{"compound": "β-ZrF4(100) + 1 ZrF4 unit", "system": "ligand transfer F* + BCl3 → Cl* + BFCl2, which hands Cl to the added Zr atom (originally bonded to 6 F), A = 1.54 nm² per surface cell", "method": "HSE06-D3(BJ)//r2SCAN+rVV10", "remark": "not checked against measurements", "energy of the deepest minimum found relative to the separated reactants [eV]": -0.82, "reaction energy from the deepest bound state found to the separated products [eV]": 0.48}
{"compound": "ScF3(100) (6-fold coordinated site)", "system": "ligand transfer F* + Hacac → acac* + HF, which hands acac to a top Sc atom (originally bonded to 6 F), A = 1.62 nm² per surface cell", "method": "HSE06-D3(BJ)//r2SCAN+rVV10", "remark": "not checked against measurements", "energy of the deepest minimum found relative to the separated reactants [eV]": -2.14, "reaction energy from the deepest bound state found to the separated products [eV]": 1.22}